At the r2SCAN level, orthorhombic RhIn$_{2}$ in Fddd shows a formation energy of -0.41 eV atom⁻¹.
At the MACE-MPA-0 (machine-learned potential) level, tetragonal LaNi$_{4}$Al$_{2}$ in I4/mmm shows a formation energy of -0.47 eV atom⁻¹.
According to MACE-MPA-0 (machine-learned potential), rhombohedral La$_{2}$Fe$_{17}$ in R-3m has a formation energy of 0.07 eV atom⁻¹.
According to MACE-MPA-0 (machine-learned potential), rhombohedral BaAl$_{2}$TiO$_{6}$ in R3 (R3 order with 33% unlike pairs) has a formation energy of -3.08 eV atom⁻¹.
According to r2SCAN+D3(BJ), orthorhombic InAu$_{2}$Sb$_{3}$ in Imm2 (remark: doubtful: it includes the strain energy of another functional's geometry) has a formation energy of 0.00 eV atom⁻¹.
At the MACE-MPA-0 (machine-learned potential) level, Ru2RhAl4 in R-3m shows a formation energy of -0.64 eV atom⁻¹.
According to SCAN, Si2CSn in Pmm2 (remark: doubtful: it includes the strain energy of another functional's geometry) has a formation energy of 0.89 eV atom⁻¹.
According to SOGGA, tetragonal Nb$_{2}$FeNi$_{9}$ in P4/mmm (remark: doubtful: it includes the strain energy of another functional's geometry) has a formation energy of -0.18 eV atom⁻¹.
At the PET-OMat-S+D3(BJ) (machine-learned potential) level, rhombohedral Ga$_{3}$AlAs$_{3}$Sb in R3m shows a formation energy of -0.24 eV atom⁻¹.
At the LDA level, NiPt3S4 in Fmmm shows a formation energy of -0.50 eV atom⁻¹.
At the PBEsol level, orthorhombic BaAg$_{2}$ZnPb in Imm2 shows a formation energy of -0.22 eV atom⁻¹.
According to HSE06, Pb4SSeTe2 in Imma (Imma ordering, 46% unlike pairs) has a formation energy of -0.51 eV atom⁻¹.
At the PET-OMAD-S (machine-learned potential) level, Ba3Sr3Zn2CdGa3 in Imm2 shows a formation energy of -0.26 eV atom⁻¹.
According to PBEsol, trigonal ZnCd$_{5}$O$_{6}$ in P31m has a formation energy of -1.09 eV atom⁻¹.
According to PBEsol, MnAu3 in I4/mmm (remark: not the ground state) has a formation energy of -0.01 eV atom⁻¹.
At the r2SCAN+rVV10 level, triclinic NaSO$_{4}$ in P-1 (remark: doubtful: it includes the strain energy of another functional's geometry) shows a formation energy of -1.63 eV atom⁻¹.
According to r2SCAN+rVV10, hexagonal Y$_{3}$Co$_{2}$Zn$_{4}$ in P-6 has a formation energy of -0.22 eV atom⁻¹.
At the HSE06 level, tetragonal Pb$_{2}$CoO$_{2}$Cl$_{2}$ in I4/mmm (remark: doubtful: it includes the strain energy of another functional's geometry) shows a formation energy of -1.23 eV atom⁻¹.
At the HSE06 level, orthorhombic Au$_{4}$AlGa in Pmc2$_{1}$ shows a formation energy of -0.24 eV atom⁻¹.
According to SevenNet-l3i5 (machine-learned potential), orthorhombic Ni$_{2}$Ru$_{3}$ in Immm has a formation energy of 0.13 eV atom⁻¹.
According to HSE06, MnWN2 in P63/mmc (remark: doubtful: it includes the strain energy of another functional's geometry) has a formation energy of -0.30 eV atom⁻¹.
According to r2SCAN, monoclinic Ga$_{3}$Al$_{5}$N$_{8}$ in Pm (Pm order with 50% unlike pairs) has a formation energy of -1.31 eV atom⁻¹.
According to HSE06, trigonal Ba$_{3}$RuFe$_{2}$Se$_{9}$ in P-3m1 (remark: doubtful) has a formation energy of -0.91 eV atom⁻¹.
At the LDA level, monoclinic GeSeTe in P2$_{1}$/m shows a formation energy of -0.11 eV atom⁻¹.